DFT results

| Formula | Symmetry | System | expt. | Theory | Remark | Result |
|---|---|---|---|---|---|---|
| HgZn3Se4 | P-43m | - | - | LDA | - | hydrogenic donor binding energy 4.2 meV; a<sub>B</sub>* of a hydrogen-like donor 130.6 angstrom; static permittivity ε<sub>s</sub> in the screened Coulomb potential of a point charge 13.0 |
| Tl4Au6Se5 | P31m | - | - | r2SCAN | - | density 9.08 g/cm^3; decomposition energy (negative if stable) 52 meV atom⁻¹; E<sub>coh</sub> 3.02 eV per atom |
| LaTa<sub>7</sub>O<sub>19</sub> (lanthanum heptatantalate) | P-6c2 | Mg<sub>i</sub> defect | - | the study of a defect (r²SCAN, against HSE06's band edges) | - | defect formation energy E<sub>f</sub> (E<sub>F</sub> at midgap, most favorable chemical potentials) -1.97 eV; interstitial formation energy at mid-gap (elemental reference) -4.00 eV |
| CaW<sub>3</sub>O<sub>9</sub> | P2<sub>1</sub>/m | - | - | r²SCAN+U | - | maximum local magnetic moment 0.68 μ_B; magnetization 0.14 T; Fermi-level spin polarization magnitude 97 %; energy of the lowest non-ferromagnetic order relative to the ferromagnetic state 9 meV per magnetic atom |
| CuHgInTe<sub>3</sub> | Cm | - | - | r²SCAN+rVV10 | - | magnetic moment 0.0 μB/atom |
| Mg<sub>2</sub>WN<sub>3</sub> | C2/c | - | - | r2SCAN | - | density 6.44 g/cm^3; decomposition energy (negative if stable) 137 meV atom⁻¹; E<sub>coh</sub> 5.23 eV per atom; density of states at the Fermi level 0.07 per eV per atom |
| SrBePF | P4/nmm | - | - | r2SCAN | - | E<sub>f</sub> -2.1 eV per atom |
| La3AlGe3 | Imm2 | - | - | r²SCAN+rVV10 | - | E<sub>f</sub> -0.9 eV per atom |
| Ta<sub>27</sub>CN<sub>27</sub> | Amm2 | spin-paired calculation | - | r2SCAN | - | E<sub>f</sub> -1.2 eV per atom |
| Mg<sub>2</sub>CdTe<sub>3</sub> | Cmc2<sub>1</sub> | - | - | r²SCAN+rVV10 | - | density 4.45 g/cm^3; E<sub>coh</sub> 2.92 eV per atom |
| Gd<sub>3</sub>Ga<sub>5</sub>O<sub>12</sub> (gadolinium gallium garnet) | Ia-3d | Co<sub>i</sub> defect | - | r2SCAN | with the framework broken | E<sub>b</sub> of one added Co atom -4.33 eV |
| Ti5InAl4 | P4/mmm | - | - | r2SCAN | - | E<sub>f</sub> -0.4 eV per atom |
| Cu<sub>2</sub>CdSiTe<sub>2</sub>Se<sub>2</sub> | C2 | - | - | r²SCAN+rVV10 | - | density 5.72 g/cm^3; decomposition energy (negative if stable) 24 meV atom⁻¹; E<sub>coh</sub> 3.42 eV per atom |
| Ba7Cu24ZnO32 | P1 | - | - | r²SCAN+U | - | bulk modulus 79 GPa |
| Si4SeS3 | P-1 | - | - | r²SCAN+D4 | - | average volume per atom 20 Å^3/atom |
| CsSrH3 | Pm-3m | - | - | r²SCAN+rVV10 | - | density 3.30 g/cm^3; decomposition energy (negative if stable) 30 meV atom⁻¹; E<sub>coh</sub> 2.45 eV per atom |
| chalcopyrite LiInTe2 | I-42d | - | - | r2SCAN | - | rigidity modulus 12 GPa; modulus of elasticity 31 GPa |
| Cu<sub>16</sub>Zn<sub>8</sub>TiSi<sub>7</sub>S<sub>32</sub> | Cm | spin-paired calculation | - | r²SCANh | - | density 4.03 g/cm^3 |
| Cs2CrCl4 | I4/mmm | - | - | r2SCAN | the magnetic order is undecided | magnetic moment 0.6 μB/atom |
| Ag<sub>2</sub>GeS<sub>3</sub> | Cmc2<sub>1</sub> | (310) face, slab: large | - | the study of adsorption in HSE06+D4 (starting from r²SCAN+rVV10's structures) | - | ΔE<sub>ads</sub> of H (HSE06-D4) 0.57 eV |
| ZnSO<sub>4</sub> (zinc sulfate) | I-4 | (112) face | - | r²SCAN+rVV10 | - | surface formation energy 0.6 J/m2 |
| SrHgSiSe4 | Ama2 | (100) surface | - | r²SCAN+rVV10 | - | surface formation energy 0.5 J/m2 |
| MgAg2Zn | Fm-3m | - | - | r2SCAN | - | density 7.67 g/cm^3; decomposition energy (negative if stable) 1 meV atom⁻¹; E<sub>coh</sub> 2.36 eV per atom; density of states at the Fermi level 0.25 per eV per atom |
| EuZnGe | P6<sub>3</sub>/mmc | (10-13) face | - | r²SCAN+rVV10 | - | surface formation energy 1.2 J/m2 |
| FeRe2O8 | C2/m | - | - | r²SCANh | - | theoretical minimum vertical gap between the valence and conduction bands 1.54 eV; density 5.15 g/cm^3 |
| Fe3Al2Ge | P-3m1 | - | - | r2SCAN | - | magnetic moment 0.0 μB/atom |
| CuRhSnS<sub>4</sub> | Imma | - | - | HSE06 | - | theoretical minimum vertical gap between the valence and conduction bands 1.72 eV; density 5.25 g/cm^3; decomposition energy (negative if stable) -79 meV atom⁻¹ |
| NbFeSb (niobium iron antimonide) | F-43m | - | - | r²SCAN+rVV10 | - | average volume per atom 17 Å^3/atom |
| Ca5Ta4O15 | P-3c1 | - | - | r2SCAN | - | rigidity modulus 85 GPa; modulus of elasticity 215 GPa |
| Zr<sub>3</sub>GaC<sub>4</sub> | Pm-3m | - | - | r2SCAN | - | E<sub>f</sub> -0.3 eV per atom |
| Sr<sub>3</sub>Ag<sub>2</sub>In<sub>9</sub> | Immm | - | - | r2SCAN | - | rigidity modulus 27 GPa; modulus of elasticity 68 GPa |
| SrBi2O4 | C2/m | - | density = 7.392 g/cm³ (from XRD lattice parameters) | r²SCAN+rVV10 | - | density 7.61 g/cm^3; decomposition energy (negative if stable) -24 meV atom⁻¹; E<sub>coh</sub> 4.54 eV per atom |